First-principles data

compound & case & theory & remark & EB(Ni 2p3/2) (EF = 0, calibrated to one experimental line) [eV] \\
\hline
clean (010)-oriented NiSi surface (Pnma convention, b shorter than a and c) & surface Ni atom (bonded to 4 Si, and to N of the adsorbate; 0.1 Å above the adsorbate-free surface's top heavy atom) beside intact adsorbed N2O, coverage 0.89 per nm² & r2SCAN ΔSCF on r2SCAN+rVV10 geometries & its lab check passed, but had no case like this; the thin slab distorts; the surface is metastable, as it has a lower form; its calibration, in a metal, may not carry over; at best metastable, as a reacted form is lower; a bond of the surface opens & 852.96 \\